Q: What does r2SCAN+D4 give for a neutral O interstitial in O2I (P21/c) (24-atom cell, O-rich)?
A: The defect formation enthalpy ΔHf is 0.29 eV.

Q: What does TASK give for NiPdF6 (R-3)?
A: The magnetic moment is 0.25 μB/atom.
Experimentally, it has a saturation moment per atom of 0.177 μB (LiSbF6 type, 4.2 K, magnetization vs 1/H).

Q: What does HSE06@PBE give for a (001) slab of scheelite-type sodium perrhenate (thickness t = 11.5 Å)?
A: The IP is 9.23 eV.

Task: estimate the MVS result for Ga6N5As (Cm).
Answer: average DOS within approximately ±0.4 eV of the Fermi level 0.026 states/eV per atom

Q: What does r²SCAN give for In incorporated on the Ga sublattice (site 2 of 6) in Ga3P2As (P3m1) (1 of 24 replaced)?
A: The unit-cell parameter a is 3.906 Å, the c-axis lattice parameter is 19.33 Å, the average distance from the dopant site to its 4 nearest neighbors is 2.525 Å and the ΔV/V (per-atom volumes) is 1.045 %.

Task: estimate the LDA result for GaNb4C3 (P63/mmc).
Answer: average DOS within approximately ±0.4 eV of the Fermi level 0.302 states/eV per atom

Q: What does PBEsol give for a neutral Ga vacancy (next to 4 P) in In2Ga3P3S3 (Pm) (33-atom cell, from the pure elements) (remark: doubtful)?
A: The defect formation enthalpy ΔHf is 4.22 eV.

Q: What does WC give for a (001) slab of alpha-tantalum metal (thickness t = 11.5 Å)?
A: The vacuum work function is 3.86 eV.
Experiment gives it a work function of 4.15 eV (single crystal, (001) face).

Q: What does HISS+SOC give for a freestanding sheet of ordered ZrSe1.5Te0.5 (Cc) (2L)?
A: The electron affinity is 5.03 eV.

Q: What does PBEsol give for a (010) slab of HfFe2Si2 (Pbcm) (thickness t = 3.5 Å)?
A: The vacuum work function is 4.39 eV.

Q: What does LDA give for the (11-20) surface of HgZnS2 (R3m) (7.9 Å film)?
A: The IP is 6.07 eV.

Task: estimate the PET-OMat-S (machine-learned potential) result for a neutral Zn vacancy (site 4 of 8) in Zn8S3Se3Te2 (P3m1) (48-atom cell, from the pure elements).
Answer: defect formation enthalpy ΔHf 2.66 eV